{"formula": "H2S adsorbed on the clean C54 TiSi2(001) surface", "case": "coverage 0.64 per nm², intact", "xc": "rev-vdW-DF2", "remark": "not checked against measurements; the thin slab distorts; the surface is metastable, as it has a lower form; at best metastable, as a reacted form is lower in r2SCAN+rVV10", "adsorption energy (negative if bound) [eV]": -0.90}
{"formula": "initially bare Si0.5Ge0.5(100), with buckled dimers (p(2×2)), after adsorbing 1.6 F per nm²", "case": "1.23 nm² cell", "xc": "r2SCAN+rVV10", "remark": "from a provisional projection; one random arrangement of the alloy", "mean F-Si ICOHP (added F bonded to 1 Si) [eV]": -7.99, "mean F-Si bond order ICOBI (added F bonded to 1 Si)": 0.66}
{"formula": "product complex of the gas-phase reaction Ru(C2H5)Cp(CO)2 + SiH(NH2)3 → RuH(C2H5)(CO)2 + Si(NH2)3(cyclo[CHCHCHCHCH])", "case": "singlet; second reactant: a molecular model of a hydride on nitride; surface modeled: silicon nitride", "xc": "PW6B95-D3(BJ)//ωB97X-D3(BJ)", "remark": "not checked against measurements", "enthalpy at 298 K relative to the separated reactants [kJ/mol]": 112.2}
{"formula": "β-Si3N4(0001) (OH: 6.0 nm⁻², NH: 6.0 nm⁻²)", "case": "etch step (*N)2(*NH)Si(OH) + HF(g) → (*N)(*NH)SiF(OH) + *NH (HF breaking the Si-N back bond (to *N), with a neighbouring group of the surface as the proton's relay), 1.50 nm² cell", "xc": "r2SCAN+rVV10", "remark": "not checked against measurements; the surface is metastable, as it has a lower form", "adsorption energy before reaction (negative if bound) [eV]": -0.59, "reaction energy (from the separated reactants to the product) [eV]": 0.05, "reaction energy (from the separated reactants to the product, at the best site found) [eV]": -0.35}
{"formula": "BaTiO3 (perovskite, 8 f.u.) with 1 Y-for-Ti and 1 Nb-for-Ti substitutions", "case": "lowest arrangement found, stress-free, space group Cm, pseudocubic axes a ≤ b ≤ c", "xc": "PBEsol on r2SCAN+rVV10 geometries", "remark": "this method missed its lab check", "optical permittivity along a": 5.46, "optical permittivity along b": 5.46, "optical permittivity along c": 5.25}
{"formula": "glassy InGaZnO4", "case": "H atom (neighbours In at 1.69 Å (which has 4 O); nearest O at 2.56 and 2.70 Å; H at 2.24 Å) at an O vacancy holding two H (charge 0; as two H on metals; the missing O was bonded to 2 In and 1 Ga; nearest metals In at 2.0 Å, Ga at 2.0 Å, In at 2.9 Å, Ga at 3.6 Å and Ga at 3.9 Å)", "xc": "LAK on r2SCAN geometries", "remark": "such values missed their lab check, which had only other elements; a learned potential made the glass; includes a lasting rearrangement of the glass", "quadrupole coupling C_Q of ²H [MHz]": 0.068, "field-gradient asymmetry η": 0.04}
{"formula": "CH2C(C)C(C)CH2/Ru(0001)", "xc": "rev-vdW-DF2", "shortest bond from adsorbate C to surface Ru [Å]": 1.99, "longest C-C bond length within the adsorbate [Å]": 1.50}
{"formula": "1T-PtS2 (monolayer, free-standing), defect: Al adatom", "xc": "rev-vdW-DF2", "remark": "the same atoms are lower as another defect; not checked against measurements", "binding energy of the free neutral atom to the sheet (positive if bound) [eV]": 2.20}